With LDA, we obtain for the (010) surface plane of orthorhombic Fe3CoPdNi [Amm2] (5.3 Å thick film) a net magnetization of 1.84 Bohr magnetons per atom. With GGA-PBE, we obtain for a film with its surfaces parallel to the (100) planes of Ta3Ga2 (thickness ~10 Å, Pb replacing the outermost Ga atoms) an E_vac − EF of 3.82 eV. Calculations on orthorhombic Al4P3As [Amm2] with GGA-PBEsol yield a volume per atom of 21.1 Å³ per atom. With GGA-PBEsol, we obtain for a (100) film of TiO2 (about 9 Å thick, with S for the outermost O) a computed bandgap of 0.17 eV.